Simulation summary

aminated monoclinic HfO2(001), with 3.8 bridging NH2 and 3.8 bridging OH per nm², then modified (added HCl: 5.7 per nm²), recoil ejection of Cl from the surface, kick along the outward normal to the Cl atom, which has no covalent bonds to the surface and lies 0.08 Å below the highest atom, 1.06 nm² cell at 0 K
functional: r2SCAN molecular dynamics
remark: not checked against measurements; it's so stretched that it may come apart
estimated kinetic energy of outward center-of-mass motion of escaped Cl(NH4) for a recoil of 6.182 eV: 2.51 eV
estimated kinetic energy of outward center-of-mass motion of escaped Cl(NH4) for a recoil of 6.522 eV: 2.65 eV
estimated kinetic energy of outward center-of-mass motion of escaped Cl(NH4) for a recoil of 6.881 eV: 2.68 eV

polar orthorhombic (Pca21) HfO2 with Mg on 3.12% of the cation sites and Ta on 6.25% of the cation sites, stress-free, one quasi-random Hf29Ta2MgO64 cell, single domain, axis 1 the long one and 3 along the polarization as counted from fluorite
functional: LDA
remark: not checked against measurements
stress-form piezoelectric constant (e33): -1.47 C m⁻²
stress-form piezoelectric constant (e31): -1.37 C m⁻²
stress-form piezoelectric constant (e32): -1.37 C m⁻²
stress-form piezoelectric constant (e15): -0.18 C m⁻²
stress-form piezoelectric constant (e24): 0.70 C m⁻²

N2 on the Al/Co-terminated (110) surface of CoAl at an initial Al(CH3) coverage of 5.5 nm⁻², in-plane cell area 0.91 nm²
functional: RPBE//rev-vdW-DF2
remark: the same calculation in rev-vdW-DF2 missed its lab check on clean surfaces
E_ads (negative if bound): -0.35 eV
ΔE_ads relative to the clean surface (positive = weaker adsorption): 0.15 eV

Zr substituting for Al near the a-ZrO2/a-Al2O3 interface, 0.8 Å from interface 1 in a-Al2O3, coordinated by 5 O
functional: HSE06
remark: one site in one model; the glass itself may hold the carrier; includes a wider rearrangement of the stack; not converged with the cell's size; this method missed its lab check; includes rebonding
vertical CTL (0 → +1) referenced to the VBM of a-ZrO2: 2.86 eV
relaxation energy after the vertical transition from charge 0 to +1: 1.43 eV
ΔQ (+1/0): 5.1 amu^½ Å